Relaxed structures from a DFT study of these cases:
- an N vacancy with added H near the interface of SiO2 on the polar faces of GaN
- an N vacancy near the interface of SiO2 on the polar faces of GaN

They can include metastable forms and reference structures, such as a clean host or a free molecule. Learned potentials proposed many of the starting structures, and made any amorphous part.

A periodic cell (Ga79H7N74O73Si33, charge +4), relaxed in r2SCAN:
266
Lattice="11.4786 0 0 -0.4415 11.4701 0 0.483 -0.349 25.1699" pbc="T T T"
N 2.319 8.859 0.412
N 8.496 7.261 0.477
N 4.606 11.133 0.574
N 9.424 4.189 0.69
N 3.216 5.77 0.744
N 0.131 6.494 0.7
N 5.426 8.056 0.652
N 1.915 0.483 0.822
N 7.225 1.933 0.833
N 1.049 3.483 0.847
N 10.733 9.593 0.809
N 7.741 10.382 0.831
N 10.342 1.204 0.879
N 4.115 2.74 0.912
N 6.299 4.991 1.21
Ga 8.113 5.502 1.173
Ga 1.876 7.102 1.244
Ga 10.285 7.771 1.216
Ga 4.078 9.379 1.174
Ga 6.765 0.118 1.341
Ga 3.734 0.893 1.312
Ga 11.171 4.755 1.325
Ga 4.951 6.321 1.348
Ga 7.215 8.58 1.295
Ga 1.054 10.114 1.277
Ga 9.001 2.43 1.393
Ga 5.888 3.158 1.397
Ga 2.791 4.022 1.44
Ga 0.588 1.714 1.469
Ga 9.475 10.911 1.467
N 8.182 5.56 3.249
N 10.279 7.815 3.237
N 4.107 9.345 3.209
N 6.769 0.129 3.322
N 3.694 0.917 3.314
N 11.203 4.743 3.32
Ga 6.349 5.024 3.26
N 1.909 7.074 3.255
N 7.207 8.554 3.275
N 1.044 10.098 3.26
N 0.602 1.698 3.407
N 8.97 2.454 3.369
N 5.89 3.166 3.417
N 2.804 4.002 3.382
N 4.96 6.336 3.353
N 9.435 10.87 3.406
Ga 9.438 4.257 3.826
Ga 1.929 0.395 3.938
Ga 3.221 5.802 3.94
Ga 0.135 6.559 3.862
Ga 8.543 7.31 3.916
Ga 5.43 8.1 3.914
Ga 2.364 8.849 3.907
Ga 10.772 9.579 3.92
Ga 7.658 10.334 3.945
Ga 4.555 11.103 3.926
Ga 10.312 1.186 4.002
Ga 7.21 1.891 3.961
Ga 4.111 2.692 3.966
Ga 1.039 3.477 3.969
H 8.036 4.023 5.451
N 8.982 4.192 5.827
N 1.89 0.398 5.908
N 7.187 1.875 5.931
N 4.074 2.695 5.94
N 1.027 3.46 5.919
N 3.224 5.771 5.912
N 0.112 6.544 5.87
N 8.522 7.334 5.91
N 5.448 8.083 5.912
N 2.357 8.853 5.891
N 10.769 9.594 5.89
N 7.657 10.325 5.92
N 4.55 11.113 5.912
N 10.3 1.183 5.965
Ga 1.886 7.102 6.525
Ga 6.763 0.064 6.589
Ga 3.618 0.858 6.576
Ga 0.601 1.669 6.596
Ga 8.939 2.355 6.613
Ga 2.789 3.993 6.597
Ga -0.043 4.811 6.625
Ga 10.315 7.877 6.569
Ga 7.199 8.588 6.625
Ga 4.094 9.376 6.597
Ga 1.023 10.109 6.601
Ga 9.431 10.833 6.562
Ga 5.777 2.839 6.691
Ga 4.732 6.547 6.72
Ga 8.404 5.722 6.813
N 1.928 7.056 8.444
N 6.765 0.146 8.537
N 3.649 0.912 8.516
N 0.615 1.676 8.54
N 8.928 2.45 8.503
N 5.852 3.237 8.515
N 2.708 4.019 8.519
N 11.125 4.729 8.475
N 10.262 7.815 8.506
N 9.442 10.818 8.505
N 8.047 5.534 8.621
N 4.989 6.288 8.565
N 7.202 8.571 8.57
N 4.132 9.324 8.554
N 1.025 10.104 8.573
Ga 10.291 1.161 9.075
Ga 4.019 2.727 9.128
Ga 0.155 6.559 9.062
Ga 7.186 1.929 9.21
Ga 9.384 4.191 9.206
Ga 3.181 5.772 9.243
Ga 2.344 8.813 9.194
Ga 7.69 10.363 9.22
Ga 4.545 11.139 9.182
Ga 1.915 0.404 9.29
Ga 0.974 3.442 9.26
Ga 6.254 4.992 9.29
Ga 8.526 7.351 9.302
Ga 5.47 8.076 9.288
Ga 10.757 9.565 9.266
N 10.238 1.19 10.933
N 0.225 6.527 10.904
N 3.992 2.771 10.984
N 7.126 1.966 11.123
N 9.365 4.209 11.105
N 3.227 5.774 11.136
N 2.384 8.805 11.126
N 7.748 10.375 11.148
N 4.536 11.162 11.138
N 0.896 3.436 11.247
N 8.517 7.282 11.226
N 1.937 0.421 11.318
N 6.219 4.962 11.256
N 5.483 8.067 11.264
N 10.789 9.491 11.278
Ga 4.128 9.362 11.581
Ga 8.93 2.417 11.73
Ga 11.112 4.855 11.677
Ga 9.54 10.915 11.747
Ga 6.805 0.164 11.759
Ga 3.76 1.059 11.821
Ga 0.428 1.563 11.795
Ga 5.719 3.125 11.796
Ga 2.719 4.007 11.845
Ga 8.018 5.459 11.812
Ga 1.897 7.014 11.843
Ga 10.36 7.598 11.765
Ga 7.272 8.629 11.946
Ga 4.916 6.277 12.009
Ga 1.095 10.044 11.959
O 10.606 6.064 13.083
O 10.979 0.354 13.218
O 4.884 2.023 13.219
H 1.65 6.905 13.338
H 2.743 3.93 13.359
O 8.908 1.953 13.465
O 6.184 11.235 13.466
O 8.173 5.282 13.58
O 7.426 8.897 13.723
O 1.433 9.743 13.683
O 4.818 6.356 13.809
Si 9.818 0.919 14.308
Si 9.587 5.569 14.29
Si 7.078 10.316 14.449
O 8.511 11.084 14.738
Si 4.95 2.413 14.844
O 6.045 3.627 14.863
O 10.144 4.219 14.937
O 3.159 8.061 14.861
O 3.551 10.622 14.907
Si 2.381 9.479 14.955
Si 3.921 6.659 15.136
O 3.488 2.892 15.319
O 2.81 5.465 15.292
O 9.613 6.817 15.304
O 10.566 1.67 15.511
O 5.432 1.173 15.737
O 0.968 3.49 15.676
O 6.094 10.209 15.734
Si 2.479 4.011 15.93
Si 10.885 3.204 15.963
O 7.35 5.839 16.023
Si 4.722 11.052 15.963
Si 6.757 4.313 16.167
O 1.542 9.553 16.311
O 4.755 6.785 16.548
Si 8.491 6.942 16.458
O 8.16 8.52 16.649
O 7.887 3.294 16.696
O 10.48 9.85 16.82
O 5.589 4.438 17.287
O 4.18 10.763 17.448
O 10.325 3.372 17.484
O 2.62 4.106 17.507
Si 0.463 9.554 17.491
Si 9.007 9.644 17.476
O 8.098 10.97 17.659
Si 5.237 5.925 17.864
O 9.085 6.464 17.883
Si 8.791 3.196 18.051
O 0.479 8.112 18.248
O 0.864 10.731 18.545
O 6.569 6.418 18.692
O 8.54 1.809 18.819
Si 2.716 4.859 18.914
O 4.034 5.809 18.93
Si 4.836 -0.203 18.97
Si 7.972 0.305 18.965
O 9.367 9.189 18.997
O 6.377 0.261 19.1
O 8.311 4.346 19.102
Si 8.098 5.955 19.065
O 3.931 1.129 19.209
O 1.421 5.778 19.199
Si 0.949 7.281 19.556
O 2.866 3.64 19.946
O 3.994 10.024 19.958
Si 1.147 -0.17 20.055
O 1.565 1.387 20.215
Si 3.045 2.065 20.194
O 2.207 8.051 20.216
Si 9.388 10.093 20.349
O 8.103 11.066 20.319
O 8.553 6.587 20.477
O 10.661 11.07 20.525
O 11.197 7.131 20.628
Si 2.84 9.37 20.895
O 1.679 10.489 21.067
Si 9.739 7.36 21.26
O 9.413 8.934 21.47
O 3.863 2.109 21.598
O 5.262 -0.116 22.248
O 3.23 8.897 22.429
Si 4.777 1.349 22.638
O 9.667 6.75 22.808
O 6.113 2.113 23.198
O 5.725 8.923 23.354
Ga 6.643 3.802 23.451
O 11.05 4.595 23.521
O 1.115 7.634 23.513
O 9.781 2.204 23.61
O 2.364 4.986 23.59
O 1.161 1.22 23.722
O 8.316 4.336 23.742
O 7.018 6.536 23.652
O 4.344 6.82 23.745
Si 2.278 8.705 23.724
Ga 5.602 10.659 23.701
O 7.77 -0.232 23.797
O 4.986 4.334 23.782
O 8.284 8.666 23.818
O 9.923 10.653 23.812
O 3.752 1.013 23.918
Ga 0.79 5.88 23.875
Si 8.551 7.099 23.904
O 1.637 10.201 23.867
Ga 10.901 0.882 24.046
Si 9.819 3.735 24.037
Si 5.769 7.532 24.037
Si 3.806 5.342 24.125
Si 2.343 0.282 24.22
Si 8.449 10.196 24.215
H 7.727 1.499 24.977
H 1.558 3.081 24.992
H 11.155 9.364 24.961
H 4.58 2.423 25.062

A periodic cell (Ga79H7N74O73Si33, charge +4), relaxed in r2SCAN:
266
Lattice="11.4786 0 0 -0.4415 11.4701 0 0.483 -0.349 25.1699" pbc="T T T"
N 2.319 8.864 0.412
N 8.495 7.261 0.481
N 5.421 8.062 0.65
N 4.608 11.143 0.576
N 9.43 4.19 0.679
N 3.22 5.775 0.745
N 0.135 6.491 0.698
N 1.914 0.489 0.821
N 7.232 1.944 0.839
N 1.046 3.49 0.848
N 10.732 9.604 0.804
N 7.738 10.396 0.83
N 10.338 1.215 0.883
N 4.112 2.747 0.906
N 6.302 4.997 1.214
Ga 8.119 5.489 1.17
Ga 1.878 7.104 1.244
Ga 10.297 7.776 1.183
Ga 4.075 9.389 1.17
Ga 6.765 0.133 1.349
Ga 3.734 0.903 1.312
Ga 11.164 4.755 1.347
Ga 4.955 6.324 1.35
Ga 7.207 8.595 1.274
Ga 1.056 10.121 1.273
Ga 9.006 2.448 1.416
Ga 5.885 3.162 1.394
Ga 2.787 4.026 1.441
Ga 0.588 1.722 1.471
Ga 9.473 10.923 1.465
N 10.304 7.824 3.224
N 4.101 9.36 3.208
N 6.772 0.144 3.331
N 3.693 0.927 3.313
N 11.187 4.741 3.323
Ga 6.353 5.018 3.261
N 8.189 5.543 3.252
N 1.912 7.077 3.256
N 7.202 8.565 3.26
N 1.046 10.105 3.258
N 0.602 1.703 3.406
N 8.974 2.466 3.385
N 5.883 3.169 3.409
N 2.801 4.008 3.38
N 4.968 6.343 3.361
N 9.435 10.874 3.406
Ga 8.568 7.318 3.787
Ga 1.93 0.406 3.935
Ga 9.423 4.254 3.946
Ga 3.224 5.803 3.939
Ga 0.143 6.544 3.862
Ga 5.416 8.118 3.904
Ga 2.36 8.852 3.909
Ga 10.775 9.59 3.904
Ga 7.657 10.345 3.942
Ga 4.557 11.12 3.928
Ga 10.313 1.193 4.009
Ga 7.216 1.919 3.973
Ga 4.108 2.702 3.971
Ga 1.032 3.485 3.983
H 7.28 6.806 5.445
N 8.173 7.154 5.827
N 1.896 0.401 5.905
N 7.212 1.917 5.934
N 4.079 2.712 5.944
N 1.035 3.465 5.926
N 9.411 4.226 5.922
N 3.226 5.771 5.909
N 0.113 6.522 5.871
N 5.415 8.105 5.914
N 2.343 8.851 5.894
N 10.752 9.593 5.881
N 7.655 10.326 5.922
N 4.558 11.13 5.915
N 10.302 1.175 5.968
Ga 1.888 7.075 6.523
Ga 6.774 0.102 6.588
Ga 3.625 0.88 6.575
Ga 0.605 1.681 6.589
Ga 8.971 2.432 6.579
Ga 2.76 3.999 6.6
Ga 11.227 4.71 6.565
Ga 10.526 7.9 6.626
Ga 4.073 9.397 6.597
Ga 1.037 10.127 6.601
Ga 9.422 10.848 6.57
Ga 5.789 2.871 6.68
Ga 4.713 6.561 6.732
Ga 7.136 8.643 6.671
Ga 8.462 5.539 6.814
N 1.931 7.055 8.444
N 6.769 0.15 8.536
N 3.649 0.912 8.515
N 0.619 1.674 8.539
N 8.933 2.454 8.492
N 5.855 3.239 8.513
N 2.72 4.019 8.524
N 11.148 4.715 8.494
N 10.255 7.793 8.491
N 9.442 10.813 8.509
N 8.057 5.506 8.623
N 4.995 6.293 8.569
N 7.198 8.577 8.587
N 4.129 9.329 8.555
N 1.018 10.098 8.57
Ga 10.292 1.169 9.065
Ga 4.025 2.728 9.125
Ga 0.171 6.508 9.061
Ga 7.198 1.937 9.202
Ga 9.417 4.176 9.231
Ga 3.186 5.768 9.246
Ga 2.341 8.81 9.195
Ga 7.691 10.373 9.232
Ga 4.547 11.145 9.18
Ga 1.914 0.407 9.287
Ga 0.98 3.449 9.253
Ga 6.258 4.987 9.292
Ga 8.51 7.325 9.283
Ga 5.458 8.078 9.299
Ga 10.752 9.57 9.274
N 10.24 1.19 10.928
N 0.226 6.532 10.904
N 3.995 2.77 10.982
N 7.129 1.966 11.118
N 9.371 4.204 11.128
N 3.229 5.777 11.138
N 2.385 8.807 11.127
N 4.538 11.164 11.136
N 8.516 7.278 11.207
N 7.749 10.377 11.154
N 1.937 0.418 11.316
N 0.904 3.435 11.253
N 6.22 4.963 11.258
N 5.481 8.069 11.27
N 10.786 9.488 11.273
Ga 4.127 9.368 11.585
Ga 8.93 2.412 11.735
Ga 11.121 4.855 11.686
Ga 9.54 10.918 11.747
Ga 6.804 0.168 11.762
Ga 3.761 1.06 11.818
Ga 0.431 1.567 11.788
Ga 5.721 3.123 11.794
Ga 2.724 4.005 11.845
Ga 8.02 5.456 11.814
Ga 1.898 7.016 11.843
Ga 10.357 7.594 11.759
Ga 7.274 8.627 11.942
Ga 4.916 6.276 12.014
Ga 1.094 10.044 11.958
O 10.604 6.076 13.085
O 10.97 0.345 13.217
O 4.887 2.019 13.218
H 1.656 6.901 13.339
H 2.768 3.94 13.36
O 8.892 1.934 13.466
O 6.177 11.216 13.463
O 8.167 5.306 13.584
O 7.435 8.888 13.72
O 1.427 9.737 13.682
O 4.818 6.367 13.812
Si 9.811 0.908 14.309
Si 9.586 5.575 14.29
Si 7.076 10.303 14.448
O 8.504 11.075 14.746
Si 4.95 2.408 14.844
O 6.042 3.626 14.864
O 10.141 4.214 14.92
O 3.147 8.057 14.874
O 3.547 10.617 14.905
Si 2.374 9.477 14.956
Si 3.918 6.658 15.14
O 3.487 2.884 15.323
O 2.813 5.458 15.29
O 9.62 6.811 15.318
O 10.562 1.668 15.505
O 5.435 1.165 15.732
O 0.966 3.489 15.667
O 6.088 10.195 15.73
Si 2.477 4.005 15.928
Si 10.881 3.203 15.953
O 7.35 5.836 16.03
Si 4.721 11.046 15.958
Si 6.754 4.31 16.169
O 1.533 9.564 16.311
Si 8.491 6.938 16.465
O 4.753 6.783 16.552
O 7.883 3.289 16.695
O 8.155 8.516 16.651
O 10.471 9.854 16.821
O 5.586 4.434 17.289
O 4.18 10.763 17.446
O 10.322 3.375 17.474
O 2.61 4.105 17.505
Si 0.454 9.559 17.491
Si 8.999 9.643 17.477
O 8.083 10.966 17.66
Si 5.234 5.921 17.868
O 9.082 6.466 17.892
Si 8.79 3.194 18.048
O 0.473 8.115 18.246
O 0.853 10.734 18.547
O 6.564 6.412 18.698
O 8.544 1.805 18.815
Si 2.707 4.859 18.912
O 4.028 5.805 18.93
Si 4.83 -0.199 18.967
Si 7.965 0.306 18.965
O 9.361 9.19 18.999
O 6.368 0.272 19.102
O 8.31 4.341 19.101
Si 8.094 5.95 19.07
O 3.919 1.13 19.202
O 1.414 5.781 19.197
Si 0.943 7.284 19.553
O 2.852 3.64 19.945
O 3.988 10.029 19.956
Si 1.138 -0.169 20.058
O 1.556 1.387 20.219
Si 3.035 2.066 20.191
O 2.204 8.053 20.212
O 8.093 11.066 20.319
Si 9.378 10.094 20.35
O 8.549 6.58 20.484
O 10.653 11.069 20.53
O 11.192 7.139 20.626
Si 2.835 9.373 20.893
O 1.673 10.489 21.068
Si 9.733 7.361 21.261
O 9.399 8.934 21.471
O 3.861 2.11 21.59
O 5.257 -0.116 22.247
O 3.227 8.897 22.426
Si 4.773 1.35 22.633
O 9.666 6.755 22.811
O 6.11 2.115 23.188
Ga 6.647 3.799 23.443
O 5.724 8.931 23.356
O 11.05 4.599 23.508
O 1.117 7.631 23.518
O 9.78 2.209 23.595
O 2.37 4.981 23.59
O 1.158 1.222 23.723
O 8.317 4.341 23.74
O 7.016 6.543 23.652
O 4.341 6.824 23.742
Si 2.277 8.706 23.722
Ga 5.603 10.667 23.701
O 7.771 -0.225 23.789
O 4.997 4.342 23.787
O 8.286 8.67 23.831
O 9.924 10.66 23.814
O 3.748 1.018 23.913
Ga 0.796 5.873 23.875
Si 8.55 7.101 23.905
O 1.637 10.204 23.868
Si 9.823 3.738 24.03
Si 5.764 7.537 24.035
Ga 10.897 0.893 24.05
Si 3.811 5.343 24.126
Si 2.341 0.286 24.219
Si 8.449 10.205 24.214
H 7.743 1.509 24.984
H 1.552 3.092 24.993
H 11.155 9.385 24.957
H 4.575 2.428 25.057

A periodic cell (Ga79H7N74O73Si33, charge +4), relaxed in r2SCAN:
266
Lattice="11.4786 0 0 -0.4415 11.4701 0 0.483 -0.349 25.1699" pbc="T T T"
N 2.308 8.853 0.415
N 8.483 7.249 0.49
N 4.595 11.128 0.577
N 9.41 4.188 0.693
N 0.117 6.486 0.707
N 5.414 8.05 0.657
N 1.898 0.477 0.824
N 7.217 1.934 0.85
N 3.206 5.768 0.75
N 10.719 9.586 0.812
N 7.729 10.376 0.836
N 10.325 1.204 0.888
N 4.1 2.739 0.918
N 1.028 3.483 0.851
N 6.292 4.986 1.229
Ga 8.109 5.493 1.21
Ga 10.274 7.764 1.225
Ga 4.066 9.373 1.177
Ga 6.756 0.116 1.342
Ga 3.719 0.888 1.304
Ga 1.86 7.095 1.251
Ga 7.204 8.574 1.299
Ga 1.04 10.106 1.278
Ga 8.995 2.441 1.417
Ga 5.874 3.156 1.409
Ga 2.768 4.021 1.439
Ga 11.147 4.752 1.357
Ga 4.942 6.313 1.358
Ga 0.574 1.713 1.472
Ga 9.464 10.908 1.469
N 10.265 7.807 3.24
N 4.095 9.342 3.214
N 6.76 0.128 3.324
N 3.677 0.907 3.31
N 11.165 4.736 3.33
Ga 6.336 5.015 3.286
N 8.165 5.543 3.286
N 1.891 7.069 3.26
N 7.194 8.549 3.277
N 1.031 10.088 3.261
N 0.591 1.694 3.408
N 8.963 2.458 3.387
N 5.864 3.158 3.436
N 2.777 4.002 3.381
N 4.946 6.331 3.363
N 9.426 10.864 3.408
Ga 1.91 0.387 3.93
Ga 4.074 2.687 3.942
Ga 3.203 5.8 3.938
Ga 0.117 6.544 3.883
Ga 8.529 7.302 3.921
Ga 5.419 8.096 3.914
Ga 2.35 8.84 3.91
Ga 10.757 9.567 3.919
Ga 7.65 10.329 3.941
Ga 4.548 11.101 3.917
Ga 10.302 1.181 4.003
Ga 7.211 1.896 3.954
Ga 1.007 3.481 3.98
Ga 9.401 4.25 3.953
N 1.876 0.383 5.905
N 7.211 1.885 5.921
N 4.017 2.689 5.934
N 1.005 3.466 5.928
N 9.368 4.241 5.932
N 3.221 5.769 5.913
N 0.112 6.53 5.882
N 8.506 7.311 5.912
N 5.44 8.086 5.916
N 2.354 8.844 5.897
N 10.757 9.582 5.891
N 7.655 10.314 5.919
N 4.555 11.122 5.913
N 10.293 1.176 5.966
Ga 3.6 0.845 6.547
Ga 11.197 4.735 6.547
Ga 1.855 7.08 6.519
Ga 6.781 0.069 6.573
Ga 0.596 1.677 6.575
Ga 8.97 2.437 6.559
Ga 5.737 2.807 6.555
Ga 2.727 4.012 6.575
Ga 10.313 7.85 6.553
Ga 7.199 8.572 6.615
Ga 4.088 9.379 6.587
Ga 1.012 10.093 6.588
Ga 9.428 10.833 6.552
Ga 8.413 5.639 6.73
Ga 4.719 6.554 6.713
H 7.055 3.643 8.055
N 6.115 3.35 8.361
N 1.933 7.062 8.446
N 6.77 0.13 8.53
N 3.66 0.912 8.498
N 0.633 1.682 8.535
N 8.943 2.456 8.486
N 2.712 4.04 8.509
N 11.141 4.732 8.487
N 10.271 7.815 8.5
N 9.448 10.82 8.502
N 8.041 5.53 8.587
N 4.971 6.32 8.571
N 7.203 8.568 8.567
N 4.128 9.341 8.553
N 1.027 10.103 8.569
Ga 0.159 6.542 9.044
Ga 10.306 1.166 9.051
Ga 7.26 1.847 9.227
Ga 3.829 2.678 9.156
Ga 0.938 3.467 9.244
Ga 9.408 4.207 9.203
Ga 3.175 5.795 9.249
Ga 2.342 8.813 9.19
Ga 7.706 10.345 9.212
Ga 4.553 11.138 9.181
Ga 1.895 0.388 9.286
Ga 6.248 5.119 9.349
Ga 8.538 7.341 9.266
Ga 5.466 8.106 9.284
Ga 10.758 9.558 9.253
N 10.247 1.2 10.917
N 0.232 6.538 10.896
N 4.023 2.78 10.966
N 7.137 1.967 11.117
N 9.369 4.217 11.107
N 3.232 5.782 11.143
N 2.388 8.813 11.126
N 7.755 10.381 11.142
N 4.545 11.17 11.135
N 0.908 3.445 11.246
N 8.52 7.285 11.204
N 1.951 0.432 11.316
N 6.223 4.98 11.28
N 5.485 8.076 11.265
N 10.795 9.501 11.271
Ga 4.128 9.37 11.583
Ga 8.949 2.427 11.726
Ga 11.12 4.869 11.672
Ga 10.364 7.607 11.747
Ga 9.548 10.924 11.734
Ga 6.814 0.16 11.762
Ga 3.776 1.06 11.828
Ga 0.436 1.574 11.788
Ga 5.742 3.133 11.789
Ga 2.721 4.023 11.847
Ga 8.038 5.473 11.82
Ga 1.892 7.025 11.843
Ga 7.282 8.632 11.937
Ga 4.91 6.298 12.029
Ga 1.097 10.05 11.959
O 10.605 6.077 13.078
O 10.982 0.364 13.207
O 4.89 2.04 13.205
H 1.659 6.905 13.34
H 2.792 3.891 13.355
O 8.902 1.948 13.456
O 6.182 11.236 13.467
O 8.177 5.293 13.586
O 7.426 8.899 13.715
O 1.435 9.752 13.684
O 4.824 6.362 13.824
Si 9.82 0.92 14.3
Si 9.596 5.577 14.291
Si 7.08 10.315 14.447
O 8.514 11.083 14.729
Si 4.956 2.421 14.841
O 6.051 3.634 14.856
O 10.155 4.221 14.925
O 3.158 8.066 14.862
O 3.552 10.626 14.907
Si 2.38 9.484 14.957
Si 3.918 6.665 15.147
O 3.494 2.898 15.314
O 2.808 5.468 15.29
O 9.623 6.817 15.312
O 10.566 1.673 15.502
O 5.436 1.175 15.724
O 0.974 3.487 15.674
O 6.096 10.211 15.732
Si 2.481 4.014 15.932
Si 10.888 3.205 15.957
O 7.351 5.848 16.023
Si 4.725 11.056 15.962
Si 6.76 4.322 16.164
O 1.541 9.554 16.313
Si 8.496 6.946 16.462
O 4.748 6.791 16.558
O 8.163 8.523 16.647
O 7.89 3.301 16.69
O 10.482 9.852 16.824
O 5.588 4.442 17.28
O 4.183 10.772 17.448
O 10.327 3.374 17.477
O 2.624 4.111 17.507
Si 0.464 9.555 17.496
Si 9.009 9.646 17.479
O 8.098 10.971 17.658
Si 5.237 5.925 17.87
O 9.085 6.467 17.887
Si 8.792 3.198 18.047
O 0.479 8.112 18.252
O 0.867 10.732 18.547
O 6.57 6.417 18.693
O 8.54 1.81 18.812
Si 2.716 4.859 18.919
O 4.036 5.805 18.937
Si 4.837 -0.203 18.976
Si 7.974 0.305 18.965
O 9.365 9.189 19
O 6.379 0.261 19.101
O 8.313 4.346 19.099
Si 8.099 5.955 19.069
O 3.933 1.128 19.216
O 1.421 5.779 19.201
Si 0.947 7.281 19.562
O 2.865 3.638 19.947
O 3.994 10.02 19.958
Si 1.149 -0.17 20.058
O 1.563 1.388 20.216
Si 3.044 2.064 20.201
O 2.206 8.052 20.218
O 8.106 11.069 20.319
Si 9.388 10.091 20.353
O 8.552 6.585 20.482
O 10.664 11.065 20.526
O 11.193 7.132 20.631
Si 2.841 9.37 20.901
O 1.684 10.492 21.069
Si 9.735 7.357 21.271
O 9.408 8.932 21.474
O 3.859 2.11 21.605
O 5.251 -0.119 22.254
O 3.225 8.894 22.434
Si 4.766 1.344 22.65
O 9.659 6.746 22.816
O 6.099 2.107 23.218
O 5.72 8.917 23.358
Ga 6.634 3.796 23.465
O 11.037 4.59 23.521
O 1.113 7.621 23.514
O 9.764 2.203 23.615
O 2.355 4.977 23.596
O 1.143 1.211 23.723
O 8.306 4.337 23.739
O 7.007 6.53 23.658
O 4.333 6.816 23.748
Si 2.269 8.696 23.728
Ga 5.592 10.652 23.706
O 7.759 -0.24 23.802
O 4.977 4.332 23.79
O 8.28 8.655 23.828
O 9.911 10.651 23.818
O 3.735 1.006 23.922
Ga 0.779 5.869 23.889
Si 8.542 7.086 23.916
O 1.624 10.192 23.868
Si 9.807 3.735 24.045
Si 5.758 7.526 24.043
Ga 10.882 0.883 24.057
Si 3.796 5.338 24.132
Si 2.324 0.274 24.222
Si 8.439 10.188 24.222
H 7.723 1.509 24.993
H 1.53 3.088 24.996
H 11.141 9.355 24.964
H 4.572 2.428 25.069
